Task: estimate the Boltzmann equation in r2SCAN+U result for Hf2KO12V3 (R-3c, no. 167) (temperature: 300).
Answer: mean phonon Γ/ω (r2SCAN+U, 300 K) 11.1 %

Q: What does Boltzmann equation in r2SCAN+U give for KTlTi2V2O10 (Pna21) (temperature: 300)?
A: The mean phonon Γ/ω (r2SCAN+U, 300 K) is 4.4 % and the off-diagonal share of the phonon thermal conductivity at room temperature (Hubbard-corrected r2SCAN) is 70 %.

Task: estimate the Boltzmann equation in r2SCAN+U result for VO(SO4) (oxovanadium(IV) sulfate) (C2, no. 5) (temperature: 300).
Answer: mean phonon Γ/ω (r2SCAN+U, 300 K) 1.2 % and proportion of κ_lat due to intermode phonon tunnelling at room temperature (Boltzmann transport, r²SCAN+U) 9.76 %

Task: estimate the Boltzmann equation in r2SCAN+U result for BiNiO3 (bismuth nickel oxide) (Pnma, no. 62) (temperature: 300).
Answer: mean phonon Γ/ω (r2SCAN+U, 300 K) 1.8 % and proportion of κ_lat due to intermode phonon tunnelling at room temperature (Boltzmann transport, r²SCAN+U) 14.26 %

Task: estimate the Boltzmann equation in r2SCAN+U result for KO12Pb4V3 (P63, no. 173) (temperature: 300).
Answer: mean phonon Γ/ω (r2SCAN+U, 300 K) 15.6 %

Task: estimate the Boltzmann equation in r2SCAN+U result for Tl2Ni2(SO4)3 (P213) (temperature: 300).
Answer: mean phonon Γ/ω (r2SCAN+U, 300 K) 6.7 % and off-diagonal share of the phonon thermal conductivity at room temperature (Hubbard-corrected r2SCAN) 57 %

Q: What does Boltzmann equation in r2SCAN+U give for Lu3Mn5O14 (R-3m) (temperature: 300)?
A: The mean phonon Γ/ω (r2SCAN+U, 300 K) is 12.5 %.

Q: What does Boltzmann equation in r2SCAN+U give for KMn2FeO6 (C2/m) (temperature: 300)?
A: The mean phonon Γ/ω (r2SCAN+U, 300 K) is 1.3 % and the proportion of κ_lat due to intermode phonon tunnelling at room temperature (Boltzmann transport, r²SCAN+U) is 2.30 %.

Task: estimate the Boltzmann equation in r2SCAN+U result for Cu2La2O5 (Pna21, no. 33) (temperature: 300).
Answer: mean phonon Γ/ω (r2SCAN+U, 300 K) 2.3 %

Q: What does Boltzmann equation in r2SCAN+U give for O11Si4V2 (P1, no. 1) (temperature: 300)?
A: The mean phonon Γ/ω (r2SCAN+U, 300 K) is 1.1 % and the proportion of κ_lat due to intermode phonon tunnelling at room temperature (Boltzmann transport, r²SCAN+U) is 3.77 %.

Task: estimate the Boltzmann equation in r2SCAN+U result for LaMoO3 (Pnma) (temperature: 300).
Answer: mean phonon Γ/ω (r2SCAN+U, 300 K) 2.2 % and proportion of κ_lat due to intermode phonon tunnelling at room temperature (Boltzmann transport, r²SCAN+U) 7.00 %

Q: What does Boltzmann equation in r2SCAN+U give for As3Cu2O12Zn3 (C2/c, no. 15) (temperature: 300)?
A: The mean phonon Γ/ω (r2SCAN+U, 300 K) is 3.2 % and the off-diagonal share of the phonon thermal conductivity at room temperature (Hubbard-corrected r2SCAN) is 25 %.